formula	method	remark	enthalpy of reaction at 298 K [kJ mol⁻¹]
exchange reaction In(CH3)3(g) + BH3(g) → InH(CH3)2(g) + BH2CH3(g)	PW6B95-D3(BJ)//ωB97X-D3(BJ)	not checked against measurements	-37.9